Calculated properties

trigonal Cd3S2Se [No. 164], As-for-S substitution, substituted fraction x = 1/8 by GGA-PBEsol (remark: doubtful: the average over energy may be far from the value at the Fermi level itself, and can even change the other way) -> average DOS within approximately ±0.4 eV of the Fermi level 0.272 states/eV per atom
cubic Bi4Gd3LaPt4 [No. 215] by SevenNet-0+D3(BJ) (machine-learned potential) -> Voigt–Reuss–Hill shear modulus 25.75 GPa, E_VRH 70.56 GPa, highest zone-center phonon frequency of the computed cell 144.2 cm-1, GdPtBi–LaPtBi mixing energy (F-43m endmembers as reference) 3.110 meV/atom, Voigt-Reuss-Hill Poisson ratio ν_VRH 0.370, polycrystalline longitudinal sound velocity 3.216 km s⁻¹
triclinic C4MoNbZr2 [No. 2], B-for-C substitution (next to 2 Mo, 1 Nb and 3 Zr), substituted fraction x = 1/16 by GGA-PBE -> unit cell dimension a 3.218 Å, b-axis length 5.575 Å, cell length c 5.608 Å, average distance from the dopant site to its 6 nearest neighbors 2.309 Å, change in average atomic volume 0.540 %
WTe2 (tungsten ditelluride), Ta-for-W substitution in a sheet, 8.33% Ta substitution by optB86b-vdW -> electron work function 5.0 eV
orthorhombic CN4Si2 [No. 41] by PBE0@PBE -> theoretical direct band gap 6.546 eV
cubic MnS2 (manganese disulfide) [No. 227], (001) slab, thickness t = 9.3 Å by GGA-PBEsol -> electron work function 5.6 eV
Sc4AlInN6 [Cmmm], neutral N vacancy (site 2 of 4), 24-atom cell, from the pure elements by AM05 (remark: doubtful: it includes the strain energy of another functional's geometry) -> formation energy E_f 2.0 eV
rhombohedral As3Ga2In3P2 [No. 160], neutral Ga monovacancy (next to 1 As and 3 P), 30-atom supercell, referenced to the pure elements by r²SCAN (remark: doubtful) -> formation energy E_f 3.5 eV